{"formula": "Ca3Sc2HfAs6(010) surface", "sg": "#12", "case": "d_slab = 11.8 Å", "xc": "HSE06", "remark": "doubtful: this k-mesh is coarse for a metal", "electron affinity (EA) [eV]": 3.4}
{"formula": "BaTiPt", "sg": "P4/nmm", "case": "Ag substituting for Pt, 1 in 8", "xc": "MS0", "remark": "doubtful: it includes the strain energy of another functional's geometry", "substitution energy E_sub [eV]": 2.3}
{"formula": "ordered InP0.5Sb0.5(100) surface", "sg": "#5", "case": "d_slab = 17.5 Å", "xc": "HSEsol", "remark": "doubtful: the k-mesh, or the interpolation on it, may be too coarse", "calculated electronic band gap [eV]": 1.2}
{"formula": "ordered Ca5N2Se1.5S0.5", "sg": "#1", "xc": "r2SCAN", "conduction-band effective mass [mₑ]": 0.35}